Computed values

ZnSiN₂ [P3m1], +2% equibiaxial strain in (0001) | PBEsol+U | electron band mass: 0.25 m_e
Li4Zn4As3P [P-43m] | DFT-PBEsol | electron band mass: 0.08 m_e
ordered Sc₀.₅In₀.₅N [R3m] | DFT-PBEsol | electron band mass: 0.20 m_e
c-BP, +2.25% shear deformation between [110] and [001] | PBE+D4 (remark: doubtful) | electron band mass: 0.32 m_e [experiment: unstrained BP (zincblende, F-43m): electron mass = 0.67 m_e (300 K)]
CdGeN2 [R-3m] | GLLB-SC | electron band mass: 0.12 m_e
GeSi3 [P3m1], -0.5% uniaxial strain along [0001] | SCAN | electron band mass: 0.28 m_e
3R-AgInO₂, +3.6% equibiaxial strain in (0001), other strain components zero | GLLB-SC | electron band mass: 0.32 m_e
cuprite Cu₂O, at 4 GPa | DFT (LDA) | electron band mass: 0.86 m_e [experiment: Cu2O (Pn-3m) at ambient pressure: electron mass = 0.99 m_e]
wurtzite CdS [P63mc] | DFT-PBE | electron band mass: 0.13 m_e [experiment: electron mass = 0.2 m_e (at Γ)]
Li₂ZrN₂ [P3̄m1], +1.6% equibiaxial strain in (0001), other strain components zero | DFT (LDA) | electron band mass: 0.77 m_e
antifluorite Rb₂Se, at 1 GPa | PBE+D3 | electron band mass: 0.31 m_e
BaPbMo₂O₈ [I4̄] | DFT-PBEsol | electron band mass: 1.29 m_e
InB₂N₂P [P3m1] | LAK | electron band mass: 0.23 m_e
ordered K₁.₇₅Li₀.₂₅S [P4̄3m] | DFT-PBEsol | electron band mass: 0.35 m_e
cubic ZnTe | GLLB-SC | electron band mass: 0.11 m_e [experiment: electron mass = 0.12 m_e (cubic (Td), single crystal)]
rock-salt NaBr [Fm-3m], -1.5% biaxial strain in the (110) plane | SCAN | electron band mass: 0.33 m_e
HfGeO₄ [Cmmm] | MS2 | electron band mass: 0.33 m_e
GaB₂N₂P [I4̄m2], using the AlB₂N₂P cell parameters | r2SCAN+rVV10 | electron band mass: 0.39 m_e
B₃P₂N [Imm2] | mBJ | electron band mass: 0.41 m_e
zincblende InP | rSCAN | electron band mass: 0.07 m_e [experiment: electron mass = 0.077 m_e (conductivity)]
zincblende AlAs, -3% uniaxial strain parallel to [111] | DFT-PBE | electron band mass: 0.32 m_e [experiment: unstrained AlAs (zincblende, F-43m): electron mass = 0.35 m_e (300 K)]
cubic CdTe, +2.4% equibiaxial strain in (001) | DFT-r2SCAN | electron band mass: 0.09 m_e [experiment: unstrained CdTe (zincblende, F-43m): electron mass = 0.11 m_e (300 K)]
ordered Al₀.₇₅In₀.₂₅Sb [P4̄3m] | DFT (LDA) (remark: doubtful) | electron band mass: 0.12 m_e
Li₃Sb [Fm3̄m], +1.6% [110] uniaxial strain, lateral dimensions fixed | GLLB-SC (remark: doubtful) | electron band mass: 0.36 m_e
alpha-LiAlO₂, -0.8% equibiaxial strain in (112̄0) | DFT-PBEsol | electron band mass: 0.52 m_e
cubic GaAs, -4.5% equibiaxial strain in (111), other strain components zero | DFT-PBE | electron band mass: 0.04 m_e [experiment: unstrained GaAs (cubic, F-43m): electron mass = 0.067 m_e (300 K)]
CaMgSi₂O₆ [R3̄] | DFT-PBEsol | electron band mass: 0.53 m_e
3R-ScCuO₂, +1% equibiaxial strain in (101̄0) | DFT-PBEsol (remark: doubtful) | electron band mass: 0.67 m_e
LaScO₃ [P6̄m2] | DFT (LDA) | electron band mass: 0.51 m_e
rutile SnO₂ | mBJ | electron band mass: 0.26 m_e [experiment: electron mass = 0.3 m_e (density-of-states)]
PbHCl [P4/nmm] | GLLB-SC (remark: doubtful) | electron band mass: 0.34 m_e
BeZnS2 [P3m1], +2% uniaxial strain along [0001] | DFT (LDA) | electron band mass: 0.48 m_e